LC-ωPBE-D3(BJ)/SMD//B3LYP-D4 gives the aqueous cleavage of the Si-O bond of Si((CH2)3NH2)(OH)2-OSiH3 (a cluster model of a low-k film or a silane's monolayer) by HF with H3O⁺ (3 further explicit waters, etchant at 1 mol/L, its parts already together, associative path) (remark: this method missed its lab check; in ωB97M-V/SMD it lies below a neighboring minimum, so is no barrier from that side) a relative Gibbs energy of TS2 (hydrogen transfer, 25 °C, separated reactants as zero) of -14.9 kJ/mol.

LC-ωPBE-D3(BJ)/SMD//B3LYP-D4 gives Si–N bond cleavage by aqueous HF2⁻ in the silicon nitride cluster model Si(NH2)(OH)2-NHSiH3 (3 extra explicit H2O, [etchant] = 1 M, associative pathway) (remark: this method missed its lab check; in ωB97M-V/SMD it lies below a neighboring minimum, so is no barrier from that side) a relative Gibbs energy of TS2 (hydrogen transfer, 25 °C, separated reactants as zero) of 26.0 kJ/mol and a Gibbs energy ΔG of transition state 3 (hydrogen transfer step) with respect to infinitely separated reactants at 25 °C of 24.8 kJ/mol.

ωB97M-V/SMD//B3LYP-D4 gives the acidic hydrolysis of Si(NH2)(OH)2-OSiH3 (a SiON cluster model) at the Si-O bond by H3O⁺ in aqueous solution (3 extra explicit H2O, [etchant] = 1 M, associative pathway) (remark: this method missed its lab check; in ωB97M-V/SMD it lies below a neighboring minimum, so is no barrier from that side) a relative Gibbs energy of TS2 (hydrogen transfer, 25 °C, separated reactants as zero) of 1.9 kJ/mol.

ωB97M-V/SMD//B3LYP-D4 predicts that the oxidation of the Ge-H bond in the SiGe cluster model Ge(SiH3)2F-H by aqueous peracetic acid (1 M etchant, +3 explicit H2O, multi-step oxidation) (remark: this method missed its lab check; probably too high, as this functional overestimates saddles with a long O-O bond) has a Gibbs energy of the second transition state relative to the separated reactants (Ge-O forms, H-O forms, Ge-H breaks and O-O breaks, 25 °C) of 125.6 kJ/mol.

ωB97M-V/SMD//B3LYP-D4 gives the H2SO4-facilitated splitting of the Si–N linkage of Si(NH2)3-NH2 (a molecular model of silicon nitride) by water in aqueous media (3 more waters included explicitly, 1 mol dm⁻³ etchant with its components already associated, proceeds associatively) (remark: this method missed its lab check; in ωB97M-V/SMD it lies below a neighboring minimum, so is no barrier from that side) a relative Gibbs energy of TS2 (hydrogen transfer, 25 °C, separated reactants as zero) of -71.6 kJ/mol.

DLPNO-CCSD(T)/CBS//B3LYP-D4 plus ωB97M-V/SMD solvation gives the aqueous cleavage of the Ga-As bond of Ga(OH)2(H2O)-AsH2 (a cluster model of GaAs) by water (3 further explicit waters, in pure water, hydrolysis) (remark: this method missed its lab check; no saddle was found, so a constrained structure stands in for it; includes the metal's uptake of water; the metal may hold too few waters) a ΔG of TS2 vs. separated reactants (Ga–As cleavage, 25 °C) of 90.1 kJ/mol.

ωB97M-V/SMD//B3LYP-D4 predicts that Si-C bond breaking in the Si(OH)3-C(SiH3)3 model cluster for SiC or SiCO (etchant: HF, solvent: water) (3 extra explicit H2O, [etchant] = 1 M, associative pathway) (remark: this method missed its lab check; no saddle was found, so a constrained structure stands in for it) has a Gibbs energy of the second transition state relative to the separated reactants (Si-C breaks, 25 °C) of 108.6 kJ/mol.

DLPNO-CCSD(T)/CBS//B3LYP-D4 plus ωB97M-V/SMD solvation gives neutral Ga–P bond hydrolysis in Ga(OH)2(H2O)–PH2 (GaP cluster model) in water (no further explicit waters, etchant at 1 mol/L, hydrolysis) (remark: this method missed its lab check; in ωB97M-V/SMD it lies below a neighboring minimum, so is no barrier from that side; includes the metal's uptake of water; the metal may hold too few waters) a ΔG of TS2 vs. separated reactants (Ga–P cleavage, 25 °C) of 17.2 kJ/mol.

ωB97M-V/SMD//B3LYP-D4 gives the oxidation of the Si–H bond in the SiGeSn cluster model Si(SiH3)(SnH3)(OH)–H by HO2⁻ in water (1 M etchant, +3 explicit H2O, multi-step oxidation) (remark: this method missed its lab check; probably too high, as this functional overestimates saddles with a long O-O bond) a Gibbs energy of the second transition state relative to the separated reactants (H-O forms, Si-H breaks, O-O breaks and 2 H transfers, 25 °C) of 62.6 kJ/mol.

r2SCAN-D4/SMD//B3LYP-D4 predicts that H3O⁺-assisted hydrolysis of GeCl3–OGeH3 (a cluster mimicking GeO2) at the Ge–O bond in water (3 extra explicit H2O, [etchant] = 1 M, associative pathway) (remark: this method missed its lab check; in ωB97M-V/SMD it lies below a neighboring minimum, so is no barrier from that side) has a relative Gibbs energy of TS2 (hydrogen transfer, 25 °C, separated reactants as zero) of 54.2 kJ/mol and a Gibbs energy ΔG of transition state 3 (hydrogen transfer step) with respect to infinitely separated reactants at 25 °C of 53.5 kJ/mol.

LC-ωPBE-D3(BJ)/SMD//B3LYP-D4 predicts that the aqueous cleavage of the Si-Sn bond of SiH3-SnH3 (a cluster model of SiGeSn) by HF (3 further explicit waters, etchant at 1 mol/L, associative path) (remark: this method missed its lab check; no saddle was found, so a constrained structure stands in for it) has a ΔG of TS2 vs. separated reactants (Si–Sn cleavage, 25 °C) of 101.7 kJ/mol.

r2SCAN-D4/SMD//B3LYP-D4 predicts that the aqueous cleavage of the Ti-N bond of Ti(OOH)(OH)2-NHTi(OH)3 (a cluster model of titanium nitride in peroxide) by HF with H3O⁺ (3 more waters included explicitly, 1 mol dm⁻³ etchant with its components already associated, metal first takes up the new ligand) (remark: this method missed its lab check; no saddle was found, so a constrained structure stands in for it; includes the metal's uptake of water; the metal may hold too few waters; forms with a further bridge, which can be much lower, were left out) has a ΔG of TS2 vs. separated reactants (Ti–N cleavage, 25 °C) of -26.7 kJ/mol.

ωB97M-V/C-PCM//B3LYP-D4 gives the aqueous oxidation of the Si-H bond of Si(NH2)3-H (a cluster model of hydrogen-rich nitride or polysilazane) by HO2⁻ (1 M etchant, +3 explicit H2O, multi-step oxidation) (remark: this method missed its lab check; probably too high, as this functional overestimates saddles with a long O-O bond) a Gibbs energy at 25 °C of the second activated complex (formation of H–O, scission of Si–H and O–O, transfer of hydrogen) taking the separated reactants as zero of 67.7 kJ/mol.

ωB97M-V/SMD//B3LYP-D4 predicts that the GeH(GeH3)2–OH + HF reaction in water (Ge–O cleavage, cluster model of Ge) (3 extra explicit H2O, [etchant] = 1 M, associative pathway) (remark: this method missed its lab check; no saddle was found, so a constrained structure stands in for it; in ωB97M-V/SMD it lies below a neighboring minimum, so is no barrier from that side) has a ΔG of TS2 vs. separated reactants (Ge–O cleavage, 25 °C) of 9.3 kJ/mol.

r2SCAN-D4/SMD//B3LYP-D4 gives the aqueous cleavage of the Si-Br bond of Si(SiH3)3-Br (a cluster model of silicon after a halogen's etch) by water (helped by F⁻) (3 extra explicit H2O, [etchant] = 1 M, associative pathway) (remark: this method missed its lab check; in ωB97M-V/SMD it lies below a neighboring minimum, so is no barrier from that side) a free energy of the second transition state (Si–Br bond breaking and 2 hydrogen transfers) with respect to the isolated reactants at 25 °C of 1.6 kJ/mol.

ωB97M-V/C-PCM//B3LYP-D4 gives the aqueous cleavage of the Si-N bond of Si(NH2)(OH)2-NH2 (a cluster model of silicon nitride) by acid hydrolysis with H3O⁺ (3 further explicit waters, etchant at 1 mol/L, associative path) (remark: this method missed its lab check; in ωB97M-V/SMD it lies below a neighboring minimum, so is no barrier from that side) a relative Gibbs energy of TS2 (hydrogen transfer, 25 °C, separated reactants as zero) of -9.3 kJ/mol and a Gibbs free energy of TS3 (2 H transfers) relative to the separated reactants at 25 °C of -4.3 kJ/mol.